Calculated properties

We ran r2SCAN on amorphous La33Si28Hf21Sr18 oxide (remark: a learned potential made the glass) and found that its static relative permittivity is 15.1.